Formula; Space group; System; Functional; Remark; Isotropic hyperfine coupling constant of ¹⁷⁷Hf [MHz]; Axial part (A∥ − A_iso)/2 of the ¹⁷⁷Hf hyperfine tensor [MHz]
o-HfO2; Pca21; vacancy-carbon pair (VO–CO), charge +3, spin 1/2, on the O site with 3 Hf at a mean 2.10 Å and the O site with 4 Hf at a mean 2.18 Å, about C1 symmetry, nucleus: Hf with 6 O at 2.03 to 2.22 Å and 1 C at 2.32 Å, 2.32 Å from the atom with the most spin; r2SCAN on HSE06 geometries; "the electron may be partly the host's own; the isotropic part lacks core polarization"; -13.6; 2.17
ordered Hf0.5Zr0.5O2; Pc; scandium-fluorine pair (ScHf–FO), polar orthorhombic phase, Hf and Zr in alternate (001) planes, charge +1, spin 1/2, on the O site with 2 Hf and 1 Zr at a mean 2.11 Å, about C1 symmetry, nucleus: Hf with 7 O at 2.02 to 2.26 Å, 3.18 Å from the atom with the most spin; HSE06; "a lower, rearranged state exists; the isotropic part lacks core polarization"; -1.94; 0.20